Simulation summary

| Crystal | Symmetry | Case | Functional | Remark | Result |
|---|---|---|---|---|---|
| GeNb3C3Sn | Pmm2, #25 | - | rVV10 | without LO-TO splitting | highest-frequency Γ mode without LO–TO splitting 628 cm⁻¹ |
| Ti4AuAg | P4/mmm | - | r2SCAN | - | formation energy per atom -0.22 eV per atom |
| Pt3K2Se4 | Fmmm, #69 | using the Rb2Pt3Se4 cell parameters | HSE06 | - | calculated bandgap energy 1.93 eV |
| Ga8TeSe7 | P3m1, #156 | -0.75% [11-20] uniaxial strain | r2SCAN+D3(BJ) | - | energy relative to the unstrained structure 0.416 meV per atom; uniaxial stress (+ tensile, − compressive) -0.709 GPa |